First-principles data

The As interstitial in rutile MgF2 was studied in DD-RSH-CAM (remark: a lower state may be missing; this method missed its lab check), where its q_min (lowest stable charge state) equals -3 e.
Ca at the Sn position in cassiterite (SnO2) was studied in DD-RSH-CAM, where its q_min (lowest stable charge state) equals -2 e.